First-principles data

Mo(110), with half a layer of O in threefold hollows (2×1), then modified (added F: 3.6 per nm²), recoil ejection of F from the surface, PKA: outermost F with 3 F–Mo bonds to the surface, direction: outward normal, cell: 1.12 nm², temperature: 0 K / r²SCAN+rVV10 on r²SCAN geometries (remark: the same calculation in r2SCAN missed its lab check on differences between elements' cohesive energies) / frozen-atom removal energy (to take neutral F far away with every atom frozen) 5.06 eV